[r2SCAN+U] CuOTl in #15: volume = 21.5 Å³ per atom
[r2SCAN+rVV10] BaCu₂SiTe₄ in #9: volume = 29.7 Å³ per atom
[OFR2] Pt2Mo-type MoNi₂: volume = 11.9 Å³ per atom
[GGA-PBEsol] Lu2SnN in P63/mmc: volume = 18.5 Å³ per atom
[GGA-PBEsol] Ag₂LiSb in #139: volume = 18.1 Å³ per atom
[r²SCAN] AlGaLiSbSi in #160: volume = 21.8 Å³ per atom
[r²SCAN] Ag₇AsSc in #129: volume = 17.9 Å³ per atom
[r2SCAN+U] Be₄Cu₂O₈Si in #132: volume = 8.6 Å³ per atom
[r2SCAN+U] Co₄Cu₁₃Mg₃O₂₆Pt₃Rh₃ in #146: volume = 11.1 Å³ per atom
[r2SCAN+rVV10] Rb4Mg3Hg3Te8 in I222: volume = 35.7 Å³ per atom
[r²SCAN] Cu₄Sn₂Sr in #140: volume = 18.5 Å³ per atom
[r2SCANh] LaNF2 in Immm: volume = 21.1 Å³ per atom
[r²SCAN] Al₂Se₄Si₇Zn₃ in #115: volume = 21.9 Å³ per atom
[r²SCAN] K₂RuSn₄ in #140: volume = 36.5 Å³ per atom
[r²SCAN] Ba₂O₁₂Sr₂TlV₃ in #166: volume = 15.7 Å³ per atom
[rev-vdW-DF2] CAsOF7 in P21/m: volume = 14.0 Å³ per atom